Simulation summary

the gas-phase abstraction Al(N(CH3)2)3 + CH3 → Al(CH3NCH2)(N(CH3)2)2 + CH4
functional: transition-state theory with Eckart tunneling on ωB97M-V//ωB97X-D3(BJ)
log10 of the high-pressure-limit rate constant (cm³ molecule⁻¹ s⁻¹) at 100 °C: -17.1
log10 of the high-pressure-limit rate constant (cm³ molecule⁻¹ s⁻¹) at 200 °C: -16.2
log10 of the high-pressure-limit rate constant (cm³ molecule⁻¹ s⁻¹) at 300 °C: -15.6
log10 of the high-pressure-limit rate constant (cm³ molecule⁻¹ s⁻¹) at 400 °C: -15.2

gas-phase abstraction Cu(hfac)(vtms) + OH → Cu(Si(CH2)(CH3)2(CHCH2))(hfac) + H2O, hfac: hexafluoroacetylacetonate, vtms: vinyltrimethylsilane, SiC5H12
functional: transition-state theory with Eckart tunneling on PW6B95-D3(BJ)//ωB97X-D3(BJ)
remark: not checked against measurements; overstated, as the saddle lies below the reactants
log10 of the high-pressure-limit rate constant (cm³ molecule⁻¹ s⁻¹) at 100 °C: -9.7
log10 of the high-pressure-limit rate constant (cm³ molecule⁻¹ s⁻¹) at 200 °C: -10.4
log10 of the high-pressure-limit rate constant (cm³ molecule⁻¹ s⁻¹) at 300 °C: -11.0
log10 of the high-pressure-limit rate constant (cm³ molecule⁻¹ s⁻¹) at 400 °C: -11.3

gas-phase protolysis Mo((CH3)3CN)2Cl2 + CH3OH → Mo((CH3)3CN)2(CH3O)Cl + HCl
functional: transition-state theory with Eckart tunneling on PW6B95-D3(BJ)//ωB97X-D3(BJ)
remark: the same calculation in ωB97M-V missed its lab check on rates
log10 of the high-pressure-limit rate constant (cm³ molecule⁻¹ s⁻¹) at 100 °C: -19.9
log10 of the high-pressure-limit rate constant (cm³ molecule⁻¹ s⁻¹) at 200 °C: -18.8
log10 of the high-pressure-limit rate constant (cm³ molecule⁻¹ s⁻¹) at 300 °C: -18.0
log10 of the high-pressure-limit rate constant (cm³ molecule⁻¹ s⁻¹) at 400 °C: -17.5

gas-phase reaction MoO2(acac)2 + SiH(NH2)3 → MoH(O)(OSi(NH2)3)(acac)2, second reactant: a molecular model of a hydride on nitride; surface modeled: silicon nitride; acac: acetylacetonate
functional: transition-state theory with Eckart tunneling on ωB97M-V//ωB97X-D3(BJ)
remark: not checked against measurements
log10 of the high-pressure-limit rate constant (cm³ molecule⁻¹ s⁻¹) at 100 °C: -28.6
log10 of the high-pressure-limit rate constant (cm³ molecule⁻¹ s⁻¹) at 200 °C: -26.1
log10 of the high-pressure-limit rate constant (cm³ molecule⁻¹ s⁻¹) at 300 °C: -24.5
log10 of the high-pressure-limit rate constant (cm³ molecule⁻¹ s⁻¹) at 400 °C: -23.3